{"formula": "TiTaRu2", "sg": "P4/mmm", "xc": "DFT (PBE)", "formation energy [eV/atom]": -0.53}
{"formula": "Cr1 Mo1 N3 Zr1", "sg": "P3m1, trigonal", "xc": "MACE-MPA-0 (machine-learned potential)", "remark": "not the ground state", "formation energy [eV/atom]": -0.75}